Computed values

[r²SCAN molecular dynamics] BN (F-43m, #216), B knock-on, [0.27 -0.77 1] knock-on in a 184-atom cell at 0 K, 4-fold coordinated by N, launched 48° from the vector to a bonded neighbour, initial line of flight passing 0.6 Å from the B atom 2.5 Å ahead: peak displacement of the struck atom (29.7 eV recoil) = 3.24 angstrom, peak displacement of the struck atom (32.6 eV recoil) = 3.35 angstrom, peak displacement of the struck atom (35.7 eV recoil) = 3.44 angstrom, peak displacement of the struck atom (42.8 eV recoil) = 3.55 angstrom, peak displacement of the struck atom (51.4 eV recoil) = 3.64 angstrom, peak displacement of the struck atom (61.6 eV recoil) = 3.72 angstrom
[r²SCAN molecular dynamics] GaP (F-43m, #216), P knock-on, [0.75 0.4 1] knock-on in a 144-atom cell at 0 K, 4-fold coordinated by Ga, launched 54° from the vector to a bonded neighbour, initial line of flight passing 1.3 Å from the P atom 3.6 Å ahead: peak displacement of the struck atom (17.2 eV recoil) = 5.78 angstrom, peak displacement of the struck atom (18.8 eV recoil) = 5.36 angstrom, peak displacement of the struck atom (20.6 eV recoil) = 6.79 angstrom
[r²SCAN molecular dynamics] AlSb (F-43m, #216), Sb knock-on, coordination 4 Al, 144-atom box, 0 K, recoil angle ≈3° to [100] and 52° to a PKA-to-neighbor bond vector, impact parameter b = 2.0 Å for Al 4.7 Å ahead: peak displacement of the struck atom (6.91 eV recoil) = 1.94 angstrom, peak displacement of the struck atom (8.29 eV recoil) = 2.31 angstrom, peak displacement of the struck atom (9.95 eV recoil) = 3.05 angstrom, peak displacement of the struck atom (11.9 eV recoil) = 3.61 angstrom, peak displacement of the struck atom (13.1 eV recoil) = 5.04 angstrom, peak displacement of the struck atom (14.3 eV recoil) = 6.33 angstrom
[r²SCAN molecular dynamics] GaN (P63mc, #186), Ga knock-on, wurtzite, coordinated by 4 N, 192-atom supercell at 0 K, recoil direction about 3° from [000-1] and 69° from the direction to a bonded neighbor, impact parameter 0.2 Å with the N atom 3.2 Å ahead: peak displacement of the struck atom (35.7 eV recoil) = 2.51 angstrom, peak displacement of the struck atom (42.8 eV recoil) = 2.65 angstrom, peak displacement of the struck atom (46.9 eV recoil) = 2.73 angstrom, peak displacement of the struck atom (51.4 eV recoil) = 2.92 angstrom